Simulation summary

With r²SCAN, we obtain for interstitial La in amorphous WN (relaxed from the largest voids, mean over sites) (remark: a learned potential made the glass) an atoms-in-molecules (AIM) charge on La in its relaxed site of 1.78 e, a Bader volume of La at its equilibrium site of 17.4 Å3, a local moment on the La atom at its resting site of 0.0 Bohr magnetons and a d_NN of La at its relaxed site of 2.39 Å.
Calculations on a Si dangling bond (backed by three Si, a centre of the Pb family) near the interface of SiO2 layer on Si(001) (0.9 Å into the Si from interface 1, total charge +1, reaction: Si-H + H on an anion → bare Si + H2) with HISS (remark: one path at one site in one model; the H2 is bound to the site; may include a change elsewhere in the stack; the same calculation in HSE06 missed its lab check) yield a reverse barrier of 0.57 eV.
Calculations on a full inhibitor layer of HCOOH (bound by HCOOH → CHO2* + ½ H2) on bare W(110) (1.48 nm² cell, 7.4 molecules per nm²) with RPBE//r2SCAN+rVV10 (remark: r2SCAN+rVV10 missed its lab check on layers' densities and losses; its electronic state is in doubt; the full layer is bonded otherwise than a lone molecule) yield an average reaction energy per molecule of -1.08 eV and a re-adsorption reaction energy of the least strongly bound molecule of -0.12 eV.
With RPBE, we obtain for interstitial O at the asymmetric 35.4° grain boundary (1 -4 1)/(-11 -4 5) (Σ27) in fcc Cu (site ranked 1 of 91 from the most stable by a learned potential, 1.23 solute atoms per nm²) (remark: not checked against measurements) a segregation energy E_seg, referenced to the lowest-energy site in bulk Cu (negative means segregation is favorable) of -1.12 eV.
Calculations on gaseous CoCl with ωB97M-V//PBE0-D3(BJ) yield a spin multiplicity 2S+1 of the electronic ground state of 3.
Calculations on the gas-phase dissociative ionization e⁻ + SnMe2Et → SnMe2⁺ + C2H5 + 2 e⁻ with B2GP-PLYP-D3(BJ)//ωB97X-D3(BJ) (remark: not checked against measurements) yield a reaction threshold energy from thermochemistry at 0 K of 9.08 eV.
Calculations on the reaction MoO2Cl2 → MoO2Cl2* (between the inhibitors) at a full inhibitor layer of ethanol (bound by EtOH → C2H5O* + ½ H2; 5.7 per nm²), less one molecule per cell, on clean Ru(0001) surface (1.57 nm² cell) with optB88-vdW//r2SCAN+rVV10 (remark: not checked against measurements; the inhibitors move aside, over an unknown barrier) yield a reaction energy to the adsorbed products, relative to the separated reactants of -2.12 eV.
With scalar-relativistic r2SCAN, we obtain for the Rb–La pair (neutral atoms, isolated) (lowest electronic state found) a highest occupied molecular orbital (HOMO) energy at r = 0.8 Å of -2.97 eV, a highest occupied molecular orbital (HOMO) energy at r = 0.9 Å of -2.87 eV, a highest occupied molecular orbital (HOMO) energy at r = 1 Å of -2.88 eV, a highest occupied molecular orbital (HOMO) energy at r = 1.1 Å of -3.03 eV, a highest occupied molecular orbital (HOMO) energy at r = 1.2 Å of -3.18 eV and a highest occupied molecular orbital (HOMO) energy at r = 1.3 Å of -3.29 eV.
With PBEsol, we obtain for migration of the Zn_Nb–V_Nb pair in bcc Nb (path: the lowest for long-range travel) (remark: an unconfirmed saddle; this method missed its lab check) a lowest eigenvalue of the saddle-point elastic dipole tensor relative to the orientation-averaged ground state (positive for lattice expansion) of -0.9 eV, a middle eigenvalue of ΔP = P_saddle − ⟨P_ground state⟩, with ⟨ ⟩ the average over orientations (positive for lattice expansion) of 3.9 eV and a max. principal value of the migration dipole tensor, transition state minus orientational average of the ground state (> 0 for expansion) of 3.9 eV.
Calculations on an isolated MgO(100) slab of 5 cation planes built from the B1 (Fm-3m) phase (bare) with one-shot HSE06 on r2SCAN+rVV10 orbitals and geometries (remark: not checked against measurements) yield an E_surf (mean of both faces) of 0.98 J/m² and an energy relative to the bulk rock salt (Fm-3m) phase of 214.3 meV per cation.
Calculations on a Ga atom (bonded to 4 O; 3.09 Å from the defect) at interstitial H (charge -1; as a hydroxyl; nearest metals Zn at 2.5 Å, In at 2.7 Å, Ga at 2.9 Å, In at 3.0 Å and In at 3.0 Å) in amorphous InGaZnO4 cooled from the melt at 270 K/ps with LAK on r2SCAN geometries (remark: such values missed their lab check; a learned potential made the glass; it may ionize in a larger cell; metals trap two of the electrons, and in HSE06 such forms are almost never as stable as charge +1) yield a ⁷¹Ga quadrupole coupling C_Q (eQV_zz/h) of -18.3 MHz.
Calculations on gaseous RuCl⁻ (quintet, anion of: ruthenium monochloride) with r2SCAN-D4//ωB97X-D3(BJ) (remark: the triplet is spin-contaminated, so the true gap may differ much) yield a ΔE(quintet → triplet) excluding zero-point energy of 0.39 eV.
With HSE06, we obtain for O vacancy in amorphous In–Ga–O with a cation ratio In:Ga of 1:2 (mean over 6 sites with 2 In + 1 Ga around the O site) (remark: a learned potential made the glass; probably too shallow; leaves out levels buried in the valence band; some of its traps are shallow in r2SCAN, and may ionise in a larger cell) a position of the filled Kohn-Sham defect state relative to the CBM, q = 0 of -1.89 eV.
Calculations on a Zn atom (bonded to 4 O; 2.63 Å from the defect) at an O vacancy (charge +2; the missing O was bonded to 2 In and 1 Ga; nearest metals In at 2.3 Å, In at 2.3 Å, Ga at 2.4 Å, Zn at 2.6 Å and Zn at 3.4 Å) in amorphous In-Ga-Zn oxide (In:Ga:Zn = 4:2:3) with LAK on r2SCAN geometries (remark: such values missed their lab check; a learned potential made the glass) yield a ⁶⁷Zn quadrupolar coupling constant C_Q of 21.1 MHz.
Calculations on the gas-phase silylation MoOCl4 + Si2H6 → MoO(SiH3)Cl3 + SiH3Cl with PBE0-D3(BJ) on a saddle from the learned potential OrbMol-v2 (remark: not checked against measurements; DFT didn't confirm this saddle) yield a singlet TS electronic energy with respect to the isolated reactants of 143.8 kJ/mol.
Calculations on the gas-phase reaction Ir(dmap)3 + H2O → Ir(OH)(dmap)2 + Hdmap (dmap: 1-dimethylamino-2-propoxo) with ωB97M(2)//PBE0-D3(BJ) (remark: not checked against measurements) yield an enthalpy of reaction at 298 K of 64.9 kJ/mol.